First-principles data

Calculations on the Be_C–N_C pair in C (space group Fd3̄m, cubic) (charge 0, spin 1/2, about Cs symmetry, nucleus: C with 4 C at 1.53 to 1.55 Å, 2.41 Å from the atom with the most spin) with hybrid DFT (HSE06) yield a principal ¹³C hyperfine value (smallest in size) of 13.2 MHz, a principal ¹³C hyperfine value (middle in size) of 13.6 MHz, a principal ¹³C hyperfine value (largest in size) of 28.0 MHz and a core-polarization part of the isotropic ¹³C hyperfine coupling of -5.06 MHz.
Calculations on B on Si's site next to Ga on Si's site in 4H-SiC (space group P63mc) (4H polytype, charge -1, spin 1/2, on the hexagonal site of Si and the hexagonal site of Si, about C1 symmetry, nucleus: C with 1 B at 1.82 Å and 3 Si at 1.88 to 1.89 Å, 2.72 Å from the atom with the most spin) with hybrid DFT (HSE06) yield a principal ¹³C hyperfine value (smallest in size) of 32.3 MHz, a principal ¹³C hyperfine value (middle in size) of 32.4 MHz, a principal ¹³C hyperfine value (largest in size) of 66.9 MHz and a core-polarization part of the isotropic ¹³C hyperfine coupling of -12.5 MHz.
With hybrid DFT (HSE06), we obtain for the C_O–La_Hf pair in monoclinic HfO₂ (space group P2₁/c, monoclinic) (charge +2, spin 1/2, on the O site with 3 Hf at a mean 2.08 Å, about C1 symmetry, nucleus: C with 2 O at 1.40 to 1.42 Å and 2 Hf at 2.37 to 2.47 Å, part of the defect and with the most spin) a principal ¹³C hyperfine value (smallest in size) of 35.2 MHz, a principal ¹³C hyperfine value (middle in size) of 37.2 MHz, a principal ¹³C hyperfine value (largest in size) of 239 MHz and a core-polarization part of the isotropic ¹³C hyperfine coupling of -76.3 MHz.